First-principles data

At the LDA level, InB7P8 [Pmm2] (remark: doubtful: it includes the strain energy of another functional's geometry) shows a heat of formation of 0.20 eV per atom.
At the r2SCAN+rVV10 level, SnGe₂N₄ [Imma, orthorhombic] shows a heat of formation of -0.01 eV per atom.
According to PBEsol, Sn₂TiN₂O [I4/mmm, tetragonal] has a heat of formation of -0.76 eV per atom.
According to PBEsol, KRuSn₂O₆ [P4/mmm, tetragonal] has a heat of formation of -1.02 eV per atom.
According to PBE+U, SbVNbO₆ [P-1, triclinic] has a heat of formation of -2.50 eV per atom.
At the SCAN level, Sr₂TiNbO₆ [P4/mmm, tetragonal] (remark: doubtful: it includes the strain energy of another functional's geometry) shows a heat of formation of -3.37 eV per atom.
According to PBEsol, ZrPtSi [F-43m, cubic] has a heat of formation of -1.07 eV per atom.
At the PBEsol level, BaGeCO [P3m1, trigonal] (remark: doubtful) shows a heat of formation of -0.54 eV per atom.
At the PBE level, MoFePtNi [P4mm] shows a heat of formation of -0.12 eV per atom.
At the SevenNet-l3i5 (machine-learned potential) level, VTaSi4 [Amm2] shows a heat of formation of -0.40 eV per atom.
According to PET-MAD-S 1.6 (machine-learned potential), Al3PAsSb [P3m1] has a heat of formation of -0.48 eV per atom.
According to AM05, Ir₇Ge₂Si₂ [P3m1, trigonal] (remark: doubtful: it includes the strain energy of another functional's geometry) has a heat of formation of -0.14 eV per atom.